r²SCAN predicts that one boron atom introduced into the amorphous Ti35Si22N43 structure (in one cell, at the highest saddle of the easiest endless path, with nearby atoms N 1.44, Ti 2.14, Ti 2.23, Ti 2.30 Å away, without zero-point energy) (remark: not checked against measurements; an unconverged hop may be higher; for H in metallic glasses such barriers are mostly above the measured ones; a learned potential made the glass) has an E_a for permeation per atom, referenced to α-rhombohedral B of 1.50 eV and an activation barrier for diffusion of 2.18 eV. RPBE on rescaled r2SCAN geometries gives one fluorine atom introduced into the amorphous Ru37Ta37N26 structure (in one cell, at the highest saddle of the easiest endless path, with nearby atoms Ta 2.07, Ta 2.13, Ru 2.14, Ru 2.24 Å away, without zero-point energy) (remark: not checked against measurements; for H in metallic glasses such barriers are mostly above the measured ones; a learned potential made the glass) an E_a for permeation from F2(g) per atom of 0.80 eV and an activation barrier for diffusion of 2.87 eV. PBEsol on rescaled r2SCAN geometries gives one boron atom introduced into the amorphous Ti42Si8N50 structure (mean over cells, without zero-point energy) (remark: not checked against measurements; a cell of the glass isn't fully settled; the settled glass's own saddles weren't calculated, which makes the barrier unsure; an unconverged hop may be higher; for H in metallic glasses such barriers are mostly above the measured ones; a learned potential made the glass) an E_a for permeation per atom, referenced to α-rhombohedral B of 1.89 eV. PBEsol on rescaled r2SCAN geometries predicts that one oxygen atom introduced into the amorphous Cu50Zr50 structure (mean over cells, without zero-point energy) (remark: not checked against measurements; for H in metallic glasses such barriers are mostly above the measured ones; a learned potential made the glass) has an activation energy for permeation per atom relative to triplet O2 gas of -3.78 eV. r²SCAN gives an extra O atom in amorphous Ti42C17N41 (in one cell, at the highest saddle of the easiest endless path, with nearby atoms Ti 1.80, N 2.20, Ti 2.22 Å away, without zero-point energy) (remark: not checked against measurements; a cell of the glass isn't fully settled; the settled glass's own saddles weren't calculated, which makes the barrier unsure; for H in metallic glasses such barriers are mostly above the measured ones; a learned potential made the glass) an activation energy for permeation per atom relative to triplet O2 gas of -1.00 eV and an activation barrier for diffusion of 3.02 eV. PBEsol on rescaled r2SCAN geometries predicts that one chlorine atom introduced into the amorphous TiSi structure (in one cell, at the highest saddle of the easiest endless path, with nearby atoms Ti 2.27, Ti 2.32, Ti 2.34, Ti 2.51, Si 2.60 Å away, without zero-point energy) (remark: not checked against measurements; for H in metallic glasses such barriers are mostly above the measured ones; a learned potential made the glass) has an E_a for permeation from Cl2(g) per atom of 2.28 eV. PBEsol on rescaled r2SCAN geometries gives one argon atom introduced into the amorphous TiSi structure (in one cell, at the highest saddle of the easiest endless path, with nearby atoms Ti 2.31, Ti 2.33, Ti 2.38, Ti 2.52, Ti 2.92 Å away, without zero-point energy) (remark: not checked against measurements; for H in metallic glasses such barriers are mostly above the measured ones; a learned potential made the glass) an E_P per atom, from Ar gas of 7.40 eV. r²SCAN gives one chlorine atom introduced into the amorphous Mo2C structure (in one cell, at the highest saddle of the easiest endless path, with nearby atoms Mo 2.25, Mo 2.30, Mo 2.32, Mo 2.38, C 2.56, Mo 2.72, Mo 2.86 Å away, without zero-point energy) (remark: not checked against measurements; for H in metallic glasses such barriers are mostly above the measured ones; a learned potential made the glass) an E_a for permeation from Cl2(g) per atom of 3.98 eV.